Simulation summary

| crystal | system | theory | remark | result |
|---|---|---|---|---|
| h-BN-like AlN constrained to flat layers with 8.33% cation-site Y forming continuous columns along [0001] | Al44Y4N48 supercell, zero stress | PBEsol | not checked against measurements | a-axis length 3.340 Å; c-axis length 4.312 Å |
| polar orthorhombic (Pca21) ZrO2 with Sm on 6.25% of the cation sites and compensating vacancies on 1.56% of the O sites | stress-free, one quasi-random Zr30Sm2O63 cell | r²SCAN+rVV10 | not checked against measurements | a-axis length 5.291 Å; unit-cell parameter b 5.082 Å; c-axis length 5.118 Å |
| wurtzite AlN alloyed with Ca and Si at 16.7% and 16.7% of the cation sites, respectively | (0001) film, εxx = εyy = 0%, single SQS cell (Al32Ca8Si8N48) | LDA | not checked against measurements | a-axis length 3.162 Å; c-axis length 5.035 Å |
| Y-substituted wurtzite AlN (33.3% cation-site substitution) | (0001) film, εxx = εyy = 0%, single SQS cell (Al32Y16N48) | r²SCAN+rVV10 | not checked against measurements | a-axis length 3.346 Å; c-axis length 5.169 Å |
| HfO2:Tb (Pca2₁, 12.5% cation-site substitution, 3.12% of O sites vacant for charge balance) | unstressed, disorder represented by a single Hf28Tb4O62 quasirandom cell | LDA | not checked against measurements | a-axis length 5.194 Å; unit-cell parameter b 5.021 Å; c-axis length 5.067 Å |
| zincblende AlN with 25% La cation substitution | unstressed, disorder represented by a single Al36La12N48 quasirandom cell | PBEsol | not checked against measurements | a-axis length 4.651 Å |
| zincblende AlN with 8.33% Dy cation substitution | unstressed, disorder represented by a single Al44Dy4N48 quasirandom cell | LDA | not checked against measurements | a-axis length 4.411 Å |
| NaTaO3 perovskite | (001) film, biaxial ε∥ = 0%, SG Pnma, pc axes a ≤ b | r²SCAN+rVV10 | not checked against measurements | unit-cell dimension a 3.867 Å; b lattice parameter 3.867 Å; cell length c 3.866 Å; V_cell/Z 57.81 Å³; average bond angle at the anions bridging octahedra 155.3 °; maximum deviation of the cell angles from 90° 0.8 ° |
| Y-substituted wurtzite GaN (33.3% cation-site substitution) | (0001) film, εxx = εyy = +1%, single SQS cell (Ga32Y16N48) | r²SCAN+rVV10 | not checked against measurements | a-axis length 3.432 Å; c-axis length 5.240 Å |
| Sc-doped rutile TiO2 with 2 Sc replacing Ti and 1 O vacancy per 8 formula units | lowest-energy arrangement considered, +2% biaxial epitaxial strain, (110) film, space group Cm, No. 8, ideal rutile axes ordered a ≤ b | PBEsol | not checked against measurements; for one orientation of the dopants | unit-cell dimension a 4.652 Å; b lattice parameter 4.664 Å; cell length c 3.106 Å; V_cell/Z 33.68 Å³; maximum deviation of the cell angles from 90° 1.8 ° |
| rock salt-type GaN:Sc (41.7% of cations) | unstressed, disorder represented by a single Ga28Sc20N48 quasirandom cell | PBEsol | - | a-axis length 4.337 Å |
| B1-structure Al0.83Sc0.17N with O at an anion-site fraction of 6.25% and charge-compensating cation vacancies at a cation-site fraction of 2.08% | unstressed, disorder represented by a single Al39Sc8N45O3 quasirandom cell | r2SCAN | not checked against measurements | a-axis length 4.129 Å |